DFT (r2SCAN) run on MoZr2Se6 [C2/m] (remark: not the ground state) finished: density of electronic states g(E) within roughly 0.2 eV on either side of the Fermi level = 0.358 states/eV per atom, electron spin polarization in an energy window around EF = 86.43 %, max. atomic spin moment ms = 1.845 μB
SCAN run on YSc [P6̄m2, hexagonal], biaxially strained by -1.2% in the (0001) plane finished: density of electronic states g(E) within roughly 0.2 eV on either side of the Fermi level = 1.935 states/eV per atom, mean Fermi velocity ⟨vF⟩ = 2.378 10⁵ m/s, E_strain = 2.984 meV atom⁻¹, mean biaxial stress (tension positive) = -1.273 GPa
PW91 run on TaW₂MoN₄ [P3m1, trigonal], biaxially strained by -1.2% in the (0001) plane finished: density of electronic states g(E) within roughly 0.2 eV on either side of the Fermi level = 0.695 states/eV per atom
DFT (PBE) run on NiAl₇ [P6̄m2, hexagonal], +2.25% (0001) biaxial strain, out-of-plane dimension fixed finished: density of electronic states g(E) within roughly 0.2 eV on either side of the Fermi level = 0.393 states/eV per atom
rev-vdW-DF2 run on TaSnSe4 [P2/m], on the lattice of TaSnS4 finished: density of electronic states g(E) within roughly 0.2 eV on either side of the Fermi level = 0.388 states/eV per atom
DFT (LDA) run on YMoSe₃ [P3m1, trigonal] finished: density of electronic states g(E) within roughly 0.2 eV on either side of the Fermi level = 0.881 states/eV per atom, max. atomic spin moment ms = 0.000 μB
DFT (PBE) run on SiSn [P3̄m1, trigonal] finished: density of electronic states g(E) within roughly 0.2 eV on either side of the Fermi level = 0.289 states/eV per atom, mean Fermi velocity ⟨vF⟩ = 4.415 10⁵ m/s
RPBE run on Pt₂Si₃ [P6₃/mmc, hexagonal], +2.4% (0001) biaxial strain, out-of-plane dimension fixed finished: density of electronic states g(E) within roughly 0.2 eV on either side of the Fermi level = 0.335 states/eV per atom, E_strain = 19.59 meV atom⁻¹, mean biaxial stress (tension positive) = 7.488 GPa
DFT (PBE) run on Hf2V2GeSi [P4mm] finished: density of electronic states g(E) within roughly 0.2 eV on either side of the Fermi level = 0.430 states/eV per atom
PBE+D3(BJ) run on Sc2Bi2Te3 [R-3m] finished: density of electronic states g(E) within roughly 0.2 eV on either side of the Fermi level = 1.032 states/eV per atom
DFT (PBEsol) run on TiMoH [Cm, monoclinic], under uniaxial strain of -2% in the [001] direction finished: density of electronic states g(E) within roughly 0.2 eV on either side of the Fermi level = 0.719 states/eV per atom, mean Fermi velocity ⟨vF⟩ = 3.575 10⁵ m/s, E_strain = 2.463 meV atom⁻¹, applied uniaxial stress (σ > 0 for tension) = -3.507 GPa
DFT (PBE) run on KLaZrNbO₆ [F4̄3m, cubic] finished: density of electronic states g(E) within roughly 0.2 eV on either side of the Fermi level = 0.267 states/eV per atom
DFT (PBE) run on Ru₂GeSi [P4/mmm, tetragonal] finished: density of electronic states g(E) within roughly 0.2 eV on either side of the Fermi level = 0.166 states/eV per atom, mean Fermi velocity ⟨vF⟩ = 8.305 10⁵ m/s
DFT (PBEsol) run on Nb2CO2, sheet finished: density of electronic states g(E) within roughly 0.2 eV on either side of the Fermi level = 0.199 states/eV per atom
PW91 run on NaMoSO [R3m, rhombohedral], biaxially strained by +2% in the (0001) plane finished: density of electronic states g(E) within roughly 0.2 eV on either side of the Fermi level = 0.456 states/eV per atom, mean Fermi velocity ⟨vF⟩ = 4.265 10⁵ m/s
AM05 run on ZrPdTe₂S₂ [P2/m, monoclinic] finished: density of electronic states g(E) within roughly 0.2 eV on either side of the Fermi level = 0.322 states/eV per atom